DFT results

P-3m1 Ba3MgNb2O9(01-11) on P42/mnm GeO2(100) was studied in r2SCAN+rVV10 with HSE06 band edges, where its valence band offset (Ba$_{3}$MgNb$_{2}$O$_{9}$ relative to GeO$_{2}$) equals -0.25 eV and its conduction band offset (Ba$_{3}$MgNb$_{2}$O$_{9}$ relative to GeO$_{2}$) equals 0.26 eV.
V$_{2}$O$_{5}$(001) (P2$_{1}$/m) with a B$_{6}$P(01$\bar{1}$2) (R$\bar{3}$m) overlayer was studied in r2SCAN+rVV10 with HSE06 band edges, where its valence band offset (B$_{6}$P relative to V$_{2}$O$_{5}$) equals 0.39 eV and its conduction band offset (B$_{6}$P relative to V$_{2}$O$_{5}$) equals 0.76 eV.
Within r2SCAN+rVV10 with HSE06 band edges, MnSe(100) (Fm$\bar{3}$m) with a MgO$_{2}$H$_{2}$(0001) (P$\bar{3}$m1) overlayer is found to have a valence band offset (MgO$_{2}$H$_{2}$ relative to MnSe) of -0.97 eV and a conduction band offset (MgO$_{2}$H$_{2}$ relative to MnSe) of 3.37 eV.
Within r2SCAN+rVV10 with HSE06 band edges, ZrO$_{2}$(110) (Fm$\bar{3}$m) with a HgCdTe$_{2}$(112) (P$\bar{4}$m2) [zincblende (110)] overlayer is found to have a valence band offset (HgCdTe$_{2}$ relative to ZrO$_{2}$) of 2.95 eV and a conduction band offset (HgCdTe$_{2}$ relative to ZrO$_{2}$) of -1.62 eV.
Ba$_{2}$CaWO$_{6}$(110) (I4/m) with a Te(10$\bar{1}$0) (P3$_{1}$21) overlayer was studied in r2SCAN+rVV10 with HSE06 band edges, where its valence band offset (Te relative to Ba$_{2}$CaWO$_{6}$) equals 2.95 eV and its conduction band offset (Te relative to Ba$_{2}$CaWO$_{6}$) equals -0.88 eV.
NaCl(100) (Fm$\bar{3}$m) with a CaSnO$_{3}$(0001) (R$\bar{3}$) overlayer was studied in r2SCAN+rVV10 with HSE06 band edges, where its valence band offset (CaSnO$_{3}$ relative to NaCl) equals 0.51 eV and its conduction band offset (CaSnO$_{3}$ relative to NaCl) equals -1.37 eV.
Within r2SCAN+rVV10, F-43m AgI(100) on F-43m CdTe(100), fit 2 (remark: not checked against measurements) is found to have a valence band offset (AgI relative to CdTe) of 0.30 eV and a conduction band offset (AgI relative to CdTe) of 0.92 eV.
Within r2SCAN+rVV10 with dielectric-dependent hybrid r2SCAN band edges, CuGaTe$_{2}$(110) (I$\bar{4}$2d) with a CdSnP$_{2}$(110) (I$\bar{4}$2d) overlayer (remark: not checked against measurements) is found to have a valence band offset (CdSnP$_{2}$ relative to CuGaTe$_{2}$) of -0.64 eV and a conduction band offset (CdSnP$_{2}$ relative to CuGaTe$_{2}$) of -0.48 eV.